When interstitial H near the interface of HfO2/SiO2 on Si(001) (6.5 Å into the Si from interface 1, the upper (001) face of Si against SiO2, bonded to 2 Si at charge +1, bonded to 1 Si at charge -1) is calculated with TASK (remark: one site in one model; a metastable level in HSE06; its depth differs with its charge; the same calculation in HSE06 missed its lab check), the +1/0 trap level above the silicon valence band edge is 0.70 eV.
When the reaction O-H* + ZrCl4 → O-ZrCl3* + HCl at a full inhibitor layer of (dimethylamino)trimethylsilane (bound by SiMe3(NMe2) + H* → SiC3H9* + C2H7N; 2.8 per nm²), less one molecule per cell, on amorphous SiO2 with 4.1 OH per nm² (1.45 nm² cell) is calculated with HSE06-D3(BJ)//r2SCAN+rVV10 (remark: not checked against measurements; one patch of a glass that a learned potential made; the slab has a lower form), the E$_{TS}$ relative to the separated reactants is -0.28 eV, the ΔE‡ (from the adsorbed state) is 0.71 eV, the ΔE‡ shift of the TS level by the inhibitor (inhibited − uninhibited, best site on each) is 0.44 eV, the reaction energy before product desorption, relative to the separated reactants is -0.59 eV and the ΔE, separated reactants → separated products is -0.16 eV.
We ran PBEsol on r2SCAN+rVV10 geometries on an unsupported 5-cation-layer Hf$_{0.5}$Zr$_{0.5}$O$_{2}$ (111) slab cleaved from the monoclinic P21/c phase (Hf and Zr in alternate planes, with 6 H2O taken up on each face per 49 Å² cell) (remark: the same calculation in r2SCAN+rVV10 missed its lab check) and found that its specific surface energy (mean of both faces, relative to the crystal and free H2O at 0 K) is -0.74 J/m2 and its average adsorption energy E$_{ads}$ per H$_{2}$O molecule, referenced to the clean slab (negative if favourable) is -1.061 eV.
When the gas-phase dissociative ionization e⁻ + TaCl(OEt) → Ta(OEt)⁺ + Cl + 2 e⁻ is calculated with ωB97M-V//ωB97X-D3(BJ) (remark: not checked against measurements; a ground state's spin is unsure; spin-contaminated), the 0 K thermochemical limit for the reaction is 11.98 eV.
We ran DFT (r2SCAN) on a hafnium self-interstitial (Hf$_{\mathrm{i}}$) in Hf1 Si2 (space group Cmcm) (remark: not checked against measurements; its lowest form is Hf on Si's site plus Si interstitial) and found that its effective E$_{f}$ of the defect in stoichiometric material at 300 °C is 6.36 eV and its E$_{bind}$ for Hf on Si's site and Si interstitial (> 0 is attractive) is 0.60 eV.
We ran rev-vdW-DF2//r2SCAN+rVV10 on Hf(NEtMe)4 adsorbed on bare α-MoO3(010) (coverage 0.77 per nm², intact) (remark: not checked against measurements; the gap nearly closes, so it's sensitive to the cell and method) and found that its adsorption energy, defined as E(adsorbate/surface) − E(surface) − E(free adsorbate) is -1.59 eV.
We ran DFT (r2SCAN) on a Ga atom (neighbours O at 1.81, 1.82, 1.85 and 1.86 Å; nearest metal In at 3.02 Å; 2.65 Å from the defect) at interstitial H (charge +1; as a hydroxyl; nearest metals Zn at 2.5 Å, In at 2.6 Å, Ga at 2.6 Å, In at 2.7 Å and In at 3.0 Å) in amorphous multicomponent oxide with In, Ga and Zn cations in a mole ratio of 4:1:1 (remark: not checked against measurements; a learned potential made the glass; without the cell's charged background, about 0.2 eV higher per unit of positive charge; with the core hole its sign may differ) and found that its initial-state Ga 1s core-level shift (CLS) from the mean Ga binding energy in the defect-free film is -0.58 eV and its initial-state Ga 1s core-level shift (CLS) from the same atom's binding energy in the pristine structure is -0.39 eV.
When antipolar orthorhombic (Pbca) Hf0.5Zr0.5O2 with Mg on 6.25% of the cation sites and compensating vacancies on 3.12% of the O sites (stress-free, one quasi-random Hf15Zr15Mg2O62 cell) is calculated with r2SCAN+rVV10 (remark: not checked against measurements), the smallest pseudocubic lattice constant is 5.016 Å, the intermediate pseudocubic lattice parameter is 5.090 Å and the length of the longest pseudocubic cell edge is 5.199 Å.
We ran HSE06 on r2SCAN geometries on an O atom (bonded to 4 Zn; 3.08 Å from the defect) at interstitial H (charge -1; as a hydroxyl; nearest metals Zn at 2.3 Å, Zn at 2.4 Å, In at 2.7 Å, Zn at 2.7 Å and Zn at 2.8 Å) in amorphous In-Zn mixed oxide with a molar In-to-Zn ratio of 1:3 (remark: such values missed their lab check; a learned potential made the glass; it may ionize in a larger cell; metals trap two of the electrons, and in HSE06 such forms are almost never as stable as charge +1) and found that its ¹⁷O quadrupolar coupling constant C_Q is 4.94 MHz.
We ran binary-encounter-Bethe (BEB) theory on Hartree-Fock orbitals with an ωB97M-V threshold on gaseous SnMe2I (name: iododimethyltin) (remark: not checked against measurements) and found that its Maxwellian electron-impact ionization rate coefficient at T$_{e}$ = 2 eV is 9.5e-16 m³/s, its Maxwellian electron-impact ionization rate coefficient at T$_{e}$ = 3 eV is 5.9e-15 m³/s, its Maxwellian electron-impact ionization rate coefficient at T$_{e}$ = 5 eV is 3.1e-14 m³/s and its Maxwellian electron-impact ionization rate coefficient at T$_{e}$ = 10 eV is 1.3e-13 m³/s.
We ran HSE06 ΔSCF on an Al atom (bonded to 3 N at 1.85 Å; 2.1 Å from the defect's centre; 1.2 Å into the Al0.25Ga0.75N from the interface at the N face (000-1) of GaN) at an N vacancy (charge +1; 0.9 Å into the GaN from the interface at the N face (000-1) of GaN) in a stack of pseudomorphic Al0.25Ga0.75N on GaN(0001) (remark: atoms' shifts narrowly missed their lab check; one small model of the interface; the alloy is an ordered stand-in; the frozen core made Al's shifts 12% off in test molecules) and found that its Al 2p binding energy shift with respect to the same atom without the defect is 0.88 eV.
We ran r2SCAN+rVV10 on r2SCAN geometries on Fe interstitial in a-SiO$_{2}$ (charge +1, mean over cells) (remark: the same calculation in r2SCAN missed its lab check; a learned potential made the glass) and found that its barrier to diffuse 10 Å from its lowest-energy site is 0.66 eV.